DFT results

| Crystal | Symmetry | System | Functional | Remark | Result |
|---|---|---|---|---|---|
| β-Ga₂O₃ | - | - | DFT-HSE06 | or more | least vertical distance from the electrons' band to the next, near its edge, in HSE06 3 eV |
| spinel Al₂CdO₄ | Fd3̄m | (331) facet | DFT-r2SCAN | may be polar | surface energy 1.62 J/m² |